Calculated properties

CaHf15O31 [P1]
functional: r2SCAN meta-GGA
remark: without LO-TO splitting
highest-frequency Γ mode without LO–TO splitting: 790 1/cm

Sr3Zr2O7 [I4/mmm, #139]
functional: r2SCANh
remark: without LO-TO splitting
highest-frequency Γ mode without LO–TO splitting: 734 1/cm